First-principles data

formula, symmetry, case, theory, remark, result
4-atom Pd nucleus on a Mo(110) substrate, -, "lowest-lying isomer found, unreacted with the support", r²SCAN+rVV10, this method missed its lab check; this method wrongly makes the bulk metal magnetic, energy per atom relative to the bulk metal -0.49 eV
gas-phase reaction WF5(NEtMe) → WF5 + NEtMe, -, -, a collision-limit estimate on ωB97M-V//PBE0-D3(BJ), "not checked against measurements; unsure, as CCSD(T) disagrees", log10 of an upper bound on the high-pressure rate constant in s⁻¹ (200 °C) -11.0; log10 of an upper bound on the high-pressure rate constant in s⁻¹ (300 °C) -5.6; log10 of an upper bound on the high-pressure rate constant in s⁻¹ (400 °C) -1.7
LaIr2B2C, I4/mmm, r2SCAN structure, PBEsol + Boltzmann transport with a constant mean free path, not checked against measurements, "transverse orbital magnetoresistance Δρ/ρ (averaged over three axes, with field times mean free path at 100 T nm) 0.87 %; transverse orbital magnetoresistance Δρ/ρ (averaged over three axes, with field times mean free path at 1000 T nm) 20 %; longitudinal orbital magnetoresistance Δρ/ρ (averaged over three axes, with field times mean free path at 100 T nm) 0.39 %; longitudinal orbital magnetoresistance Δρ/ρ (averaged over three axes, with field times mean free path at 1000 T nm) 9.6 %"
CuAl2, I4/mcm, 0.2 at.% excess Al, RPBE + transition-state theory with r²SCAN vibrations, the same calculation in r2SCAN missed its lab check on diffusion in compounds; a lower path may exist, Arrhenius activation energy at 300 °C of the net-transport (not tracer) diffusivity of Cu (along c) 1.08 eV; log10 of the net-transport (not tracer) diffusivity of Cu in cm²/s at 100 °C (along c) -17.0; log10 of the net-transport (not tracer) diffusivity of Cu in cm²/s at 300 °C (along c) -11.9; log10 of the net-transport (not tracer) diffusivity of Cu in cm²/s at 400 °C (along c) -10.5
"B-substituted rutile TiO2 (16-f.u. supercell, 2 B_Ti, 1 oxygen vacancy)", -, "most stable ordering identified (P1), optimized at zero stress, undistorted rutile axes labeled so that a ≤ b", PBEsol, "the same calculation in r2SCAN+rVV10 missed its lab check; the cell is polar, so this may be a frozen ferroelectric's response; undoped rutile TiO2 comes out much too soft", soft-mode frequency along a 80 cm-1; soft-mode frequency along b 80 cm-1; soft-mode frequency along c 99 cm-1; soft-mode share of the ionic permittivity along a 0.13; soft-mode share of the ionic permittivity along b 0.27; soft-mode share of the ionic permittivity along c 0.14
an O vacancy in a stack of monoclinic HfO2(010) between W(110) electrodes, -, "9.7 Å from the electrode's outer plane at interface 1, in the monoclinic HfO2, at a site bonded to 3 Hf, 9.4×10¹³ per cm²", LAK, one site in one model; another charge is nearly as low, charge state at the electrode's Fermi level 0.00 e; number of Bader electrons that the electrode gains from the defect 0.00
"antipolar ZrO2 (orthorhombic, Pbca, No. 61) with an overall Ge cation-site occupancy of 6.25% and dopants filling consecutive cation planes in sequence parallel to the polar phase's ac plane", -, "Zr30Ge2O64 supercell, zero stress", HSE06 on r²SCAN+rVV10 geometries, not checked against measurements, energy relative to the polar Pca21 phase 26.2 meV per formula unit
amorphous SiO2 with a surface OH density of 4.1 nm⁻², -, "C atom (in C4H8O; bonded to 3 H and C) of reacted butanal (inserted into a surface Si-O bond), θ = 0.69 nm⁻²", r²SCAN ΔSCF on r²SCAN+rVV10 geometries, "its lab check passed, but had no case like this; one small patch, and a learned potential made the glass; the surface is metastable, as it has a lower form; other products may be lower", "core-level C 1s binding energy (from the vacuum level of the adsorbate-free surface, calibrated to one measured line) 290.26 eV"
"thermal ALD of NiSi2 on Si-terminated NiSi2(111) from NiCl2, then SiH4", -, "doses: 10 Pa for 2 s then 100 Pa for 10 s, with 5 s purges", a mean-field microkinetic model on rev-vdW-DF2 (worse than guessing on published processes), "this model missed its lab check; growth from the precursor alone may be false; some by-products' volatility is assumed; saturation is unsure, as dense layers rebuild the surface; self-limited growth, off the film's composition; not yet steady; growth may be false, as a reactant would probably just condense", net Ni growth per cycle (200 °C) 0.21 atoms/nm²; net Si growth per cycle (200 °C) 0.097 atoms/nm²
HfZrO4, Pc, "substitutional Sc impurity at the Hf site paired with H at an interstitial site, polar orthorhombic phase, Hf and Zr in alternate (001) planes, charge -2, C1 symmetry, local vibrational mode: the highest of 3", r2SCAN, -, isotope shift of the harmonic wavenumber (D in place of the defect's H) -440.8 cm-1; harmonic H/D wavenumber ratio (D in place of the defect's H) 1.399
fragmentation of a free SH molecule into S⁺ + H⁻ by inelastic electron scattering, -, -, PBE0-D3(BJ)//ωB97X-D3(BJ), not checked against measurements, thermochemical threshold energy at 0 K 13.41 eV
thermal ALD of Ir on Ir(111) using IrH(CO)4 and H2O, -, "doses: 10 Pa for 2 s then 100 Pa for 10 s, with 5 s purges", a mean-field microkinetic model on r²SCAN+rVV10//rev-vdW-DF2 (worse than guessing on published processes), "this model missed its lab check; the model has no sink for the precursor's carbon, so any that stays limits growth; unlimited, CVD-like growth from an endless supply of gas", net Ir growth per cycle (200 °C) 310 atoms/nm²; net Ir growth per cycle (300 °C) 34000 atoms/nm²; net Ir growth per cycle (400 °C) 120000 atoms/nm²
ZrO2:Ga (6.25 cat%) in the monoclinic P21/c phase with compensating V_O on 1.56% of sites, -, "epitaxial constraint: polar phase (001), biaxial strain +2%, orientation of lowest energy for this phase, 1 SQS, Zr30Ga2O63", HSE06 on r²SCAN+rVV10 geometries, not checked against measurements, calculated band gap (counting any defect levels) 5.25 eV
gaseous Ni(N2), -, name: (dinitrogen)nickel, ωB97M-V without VV10//ωB97X-D3(BJ), -, dipole moment 2.01 D
C-type Dy2O3, -, "Mo at an interstitial site, growth conditions chosen to minimise the dopant's formation energy, Mo chemical potential 0 eV referenced to the element", r²SCAN with HSE06 band edges, a lower state may be missing; an unsure finite-size correction; the guest's 4f shell is frozen; not checked against measurements, formation energy with Fermi level at valence band top (charge +6) -8.62 eV; formation energy with Fermi level at valence band top (charge +5) -7.71 eV; formation energy with Fermi level at valence band top (charge +4) -6.42 eV; formation energy with Fermi level at valence band top (charge +3) -4.97 eV; formation energy with Fermi level in mid gap 3.20 eV
amorphous InGaZnO4 of low density (5.53 g/cm³), -, "O atom (bonded to 1 In and 2 Ga; 2.97 Å from the defect) at an O vacancy holding two H (charge +2; as one H on metal and a hydroxyl; the missing O was bonded to 1 In and 2 Ga; nearest metals Ga at 1.7 Å, In at 2.2 Å, Ga at 2.5 Å, Zn at 3.0 Å and Ga at 3.5 Å)", LAK on r²SCAN geometries, such values missed their lab check; a learned potential made the glass, quadrupole coupling C_Q of ¹⁷O 3.55 MHz
amorphous In-Ga-Zn oxide (In:Ga:Zn = 1:1:4), -, "O atom (bonded to 2 In and 2 Zn; 3.62 Å from the defect) at interstitial H (charge -1; as a hydroxyl; nearest metals Ga at 2.5 Å, Zn at 2.6 Å, Zn at 2.6 Å, In at 2.6 Å and Zn at 2.7 Å)", HSE06 on r²SCAN geometries, "such values missed their lab check; a learned potential made the glass; it may ionize in a larger cell; metals trap two of the electrons, and in HSE06 such forms are almost never as stable as charge +1", quadrupole coupling C_Q of ¹⁷O 1.70 MHz
the gas-phase protolysis Ni(CH2CHCH2)Cp + N2H4 → Ni(NH2NH)Cp + CH3CHCH2, -, -, ωB97X-D3(BJ), -, Ni-N distance (new bond in the first product) 1.85 Å; Ni-N Mayer bond order (new bond in the first product) 1.48; Hirshfeld charge on the Ni in the first product 0.10 e; H-C distance (new bond in the second product) 1.10 Å; H-C Mayer bond order (new bond in the second product) 0.96
gas-phase reaction Ga(NEt2) → Ga + NEt2, -, -, r²SCAN-D4//PBE0-D3(BJ), not checked against measurements, bond dissociation enthalpy at 298 K 288.7 kJ/mol
gas-phase reaction TeHBr → TeH + Br, -, -, ωB97M-V//PBE0-D3(BJ), spin-orbit coupling is treated only roughly, bond dissociation enthalpy at 298 K 189.7 kJ/mol; Gibbs energy of reaction at 298 K and 1 bar 159 kJ/mol; Gibbs energy of reaction at 500 K and 1 bar 138 kJ/mol; Gibbs energy of reaction at 700 K and 1 bar 116 kJ/mol
pristine W(110), -, "reaction HfCp(NMe2)3 → C11H22HfN3* + H* (by C-H scission; HfCp(NMe2)3 = (cyclopentadienyl)tris(dimethylamido)hafnium) at a full inhibitor layer of methanesulfonic acid (bound by MeSO3H → CH3SO3* + ½ H2; 6.1 per nm²), less one molecule per cell,, 1.48 nm² of surface per supercell", optB88-vdW//r²SCAN+rVV10, "not checked against measurements; a lower path may exist; the inhibitors move aside, over an unknown barrier", "transition-state energy (relative to the separated reactants) 1.58 eV; activation barrier (from the adsorbed state) 2.62 eV; shift of the transition-state energy by the inhibitor (inhibited less uninhibited surface, each at its best site) 4.10 eV"
amorphous Ga-Zn oxide (Ga:Zn = 1:1), -, "O atom (bonded to 1 Ga and 3 Zn; 3.46 Å from the defect) at an O vacancy holding one H (charge -1; as H on metal; the missing O was bonded to 1 Ga and 3 Zn; nearest metals Ga at 1.5 Å, Zn at 1.7 Å, Zn at 1.8 Å, Zn at 2.0 Å and Ga at 3.3 Å)", HSE06 on r²SCAN geometries, "such values missed their lab check; a learned potential made the glass; metals trap two of the electrons, and in HSE06 such forms are almost never as stable as charge +1", quadrupole coupling C_Q of ¹⁷O -3.15 MHz
the gas-phase dissociation ZrF(NMe2)2⁺ → ZrF(NMe2) + NMe2⁺, -, -, ωB97M-V//ωB97X-D3(BJ), "not checked against measurements; a ground state's spin is unsure; the ion is taken intact, though it has a lower isomer", dissociation energy at 0 K 7.06 eV
N(CH3)2 ligand dissociation on Al/Co-terminated CoAl(110) (Al(N(CH3)2)Cl* → AlCl* + N(CH3)2*), -, -, rev-vdW-DF2, -, Al-N distance in the transition state (breaking bond) 2.40 Å; magnitude of the transition state's imaginary frequency (rigid slab) 163 cm-1; net Bader charge on the adsorbate in the transition state 0.16 e; zero-point correction to the forward barrier -0.04 eV